First-principles data

crystal; space group; system; lab value; functional; remark; result
orthorhombic ordered Cd₀.₆Hg₀.₄S; Imm2; (100) slab, 8.3 Å film; -; HSE06 hybrid DFT; -; calculated smallest direct gap 2.163 eV
monoclinic NaHgSe; C2/m; (010) slab, 5.4 Å film; -; HSE12; -; calculated smallest direct gap 3.072 eV
Ba2ThAg2Se5; C2/m; (010) surface, 6.5 Å film; -; HSE06 hybrid DFT; -; calculated smallest direct gap 1.786 eV
tetragonal ordered In₀.₂Ga₀.₈As; I4̄m2; (100) slab, 4.1 Å film; "In0.2Ga0.8As (alloy, F-43m): band gap = 1.13 eV (film, 300 K, direct; epitaxial single crystal on (100) GaAs, n = 1e17-1e18 cm-3, electroreflectance)"; HISS+SOC; -; calculated smallest direct gap 2.254 eV
ReSeTe; F-43m; -; -; HSE03+SOC; -; calculated smallest direct gap 0.727 eV
monoclinic RuOsTe₄; P2/m; -; -; DFT-LDA; -; calculated smallest direct gap 0.961 eV
orthorhombic ordered Mg₀.₅Hg₀.₅S; Pna2₁; (010) slab, 4.1 Å film; -; HSE12s; -; calculated smallest direct gap 3.435 eV
LaScNiS3; P21/m; (010) surface, 9.3 Å film; -; HSE06 hybrid DFT; -; calculated smallest direct gap 0.248 eV
trigonal LaAuAsH; P3m1; (112̄0) slab, 6.5 Å film; -; HSE06 hybrid DFT; -; calculated smallest direct gap 1.386 eV
trigonal BaIrGaO₆; P312; (112̄0) slab, 10.4 Å film; -; TM; doubtful: the gap is so narrow that the bands may be crossed or inverted; calculated smallest direct gap 0.132 eV
orthorhombic Ba₂MgBi₂; Cmc2₁; -; -; HSE06 hybrid DFT; -; calculated smallest direct gap 0.913 eV
trigonal Ga₆P₅As; P31m; (101̄0) slab, 17.4 Å film; -; HISS; -; calculated smallest direct gap 2.504 eV
SiSn; P4322; (001) surface, 5.9 Å film, hydrogen-capped; -; HSE06 hybrid DFT; -; calculated smallest direct gap 2.487 eV
thortveitite-type Ca2As2O7; C2/m; (110) surface, 11.1 Å film; -; HISS; doubtful: the cells may differ in a second way, such as a distortion that only some of them made, so their differences needn't come from the stated change; calculated smallest direct gap 6.686 eV
monoclinic CsAlTe₂; C2/c; -; -; HSE06 hybrid DFT; -; "calculated smallest direct gap 3.103 eV; hole mass (harmonic mean over directions) 0.963 m_e"
trigonal ordered In₀.₂₅Al₀.₇₅As; P3m1; (112̄0) slab, 8.2 Å film; -; HSE06 hybrid DFT; -; calculated smallest direct gap 2.379 eV
orthorhombic CdHgOSe; Pca2₁; -; -; HSE06 hybrid DFT; doubtful; calculated smallest direct gap 0.341 eV
tetragonal Li₂RaSiS₄; I4̄2m; (100) slab, 13.2 Å film; -; HSE06 hybrid DFT; -; calculated smallest direct gap 3.775 eV
monoclinic ordered Cs₀.₂K₀.₈H; C2/m; (010) slab, 8.1 Å film; -; r2SCAN meta-GGA; -; calculated smallest direct gap 3.034 eV
orthorhombic BeHg₂Te₃; Cmc2₁; -; -; HSE06 hybrid DFT; -; calculated smallest direct gap 1.186 eV
monoclinic In₃AsS₃; Cm; (010) slab, 4.0 Å film; -; HSE03; -; calculated smallest direct gap 2.149 eV
Rb4SSe; P4/mmm; (101) surface, 13.5 Å film; -; HSE06 hybrid DFT; -; calculated smallest direct gap 2.538 eV
orthorhombic Cs₂PdS₂; Cmc2₁; (100) slab, 3.7 Å film; -; r²SCAN+D3(BJ); -; calculated smallest direct gap 0.745 eV
orthorhombic LaBrI₂; Cmcm; nanosheet, 2 layers; -; HSE12s; -; calculated smallest direct gap 3.413 eV